a fit to the RPA's screening (on r2SCAN's bands) run on CuYBaS3 (space group Cmcm, orthorhombic) finished: inverse range of the screening = 1.30 Å⁻¹
r2SCANh run on Mg3BN3 (space group P63/mmc) finished: calculated band gap = 2.5 eV
r2SCAN+rVV10 run on Fe5Sn (space group Cmmm), (131) surface finished: work function = 4.6 eV
HSE06 run on Au2GeO3 (space group P2_12_12_1, orthorhombic) finished: formation energy = -0.6 eV per atom